Calculated properties

Calculations on the Cl_{O}–Sc_{Zr} pair in monoclinic ZrO2 (charge 0, on the O site with 3 Zr at 2.05 to 2.16 Å, atom: Sc with 6 O at 2.03 to 2.56 Å and 1 Cl at 2.39 Å, part of the defect) with r²SCAN ΔSCF (remark: such values missed their lab check, which had only other elements) yield a core-level Sc 2p binding-energy shift (relative to Sc on Zr's site at charge -1) of 0.11 eV, an initial-state part of the Sc 2p shift (relative to Sc on Zr's site at charge -1) of 0.13 eV and a final-state (screening) part of the Sc 2p shift (relative to Sc on Zr's site at charge -1) of -0.02 eV.
With HSE06 ΔSCF on r²SCAN geometries, we obtain for the Sc_{Al}–Ti_{Al} pair in aluminum nitride AlN (charge +1, atom: Sc with 4 N at 2.03 to 2.08 Å, part of the defect) (remark: such values missed their lab check, which had only other elements) a core-level Sc 2p binding-energy shift (relative to Sc on Al's site at charge 0) of 0.62 eV.